{"formula": "amorphous In-Ga-Zn-O (In:Ga:Zn = 4:1:1)", "case": "O atom (bonded to 3 In and 1 Zn at 2.03 to 2.33 Å), undefected host, quenched structure no. 4", "xc": "LAK on r²SCAN geometries", "remark": "such values missed their lab check; a learned potential made the glass", "quadrupole coupling C_Q of ¹⁷O [MHz]": 1.73}